First-principles data

Calculations on InLaS2 (R-3m) (-1.5% biaxial strain in the (0001) plane) with HSE06 yield a lattice strain Δd/d0 of the (0001) planes of 1.254 %. With PBEsol, we obtain for CrCoPt2 (P4/mmm) (+1.5% biaxial strain in the (001) plane) (remark: doubtful) a calculated electronic band gap of 0.0 eV. Calculations on Rb3ScF6 (Fm-3m) with HSE06 yield a calculated minimum direct band gap of 8.191 eV and a median energy of optical transitions of 18.15 eV. With LDA, we obtain for TiV2NbO8 (P2/m) (at 7.5 GPa) a density of electronic states g(E) within roughly 0.4 eV on either side of the Fermi level of 0.558 states/eV per atom, a spin polarization near the Fermi level of 71.81 % and a maximum local spin moment of 1.089 Bohr magnetons. Calculations on GaCr3C2 (P63/mmc) (+1% uniaxial strain along [11-20]) with HSE06 yield a net magnetization of 1.0 μB per atom. Calculations on ordered In0.5Ga0.5BN2 (P3m1) with r2SCAN yield a hole conductivity effective mass (directional harmonic mean) of 0.612 m0 and a median energy of optical transitions of 8.044 eV. Calculations on C6Cl4S4 (P21/c) with r2SCAN+D3(BJ) yield an average volume per atom of 20 A^3/atom. Calculations on Al4GaN5 (I-4) with r2SCAN yield a bulk elastic modulus of 209 GPa. Calculations on alpha-cristobalite SiO2 (+2.25% shear strain between [001] and [100]) with TPSS yield a hole conductivity effective mass (directional harmonic mean) of 1.708 m0. Calculations on Pd2Ir (I4/mmm) with r2SCAN+SOC yield a density of electronic states g(E) within roughly 0.2 eV on either side of the Fermi level of 1.618 states/eV per atom. With r2SCAN, we obtain for BaCaSn2O6 (R32) an effective mass of electrons of 0.33 m0. Calculations on PbAl2HfO6 (Amm2) with HSE06 yield an average volume per atom of 11 A^3/atom.